| compound | symmetry | system | functional | remark | highest optical phonon frequency at Γ [cm-1] |
|---|---|---|---|---|---|
| NaICl$_2$ | C2/c | -1% biaxial strain in the (001) plane | HSE06 | without LO-TO splitting | 272 |
| YCu2Si2 | I4/mmm | - | PBEsol | without LO-TO splitting | 457 |
| Ru$_2$Al$_3$ intermetallic | I4/mmm | +3.38% shear strain between [100] and [001] | r2SCAN | without LO-TO splitting | 419 |
| In2GaAlP4 | Pm | -1% uniaxial strain along [010] | PET-OMAD-S (machine-learned potential) | without LO-TO splitting | 410 |